Simulation summary

τ-MnAl by DFT-LDA -> enthalpy of formation -0.21 eV atom⁻¹ [experiment: MnAl (phase not stated): formation enthalpy -43.4 kJ/mol]